At the r2SCAN+rVV10 level, Ba₂PdSb₂ in C2/m, no. 12 shows an ε2^inter(3 eV) of 7.9 and an ε2^inter(5 eV) of 6.5. According to hybrid DFT (HSE06), KSb4O6I in P6/mmm has a computed smallest valence-to-conduction band separation at the same k-point of 3.70 eV, a bandgap calculated with spin–orbit coupling (SOC) of 3.21 eV and a computed smallest direct gap including spin–orbit coupling (SOC) of 3.57 eV.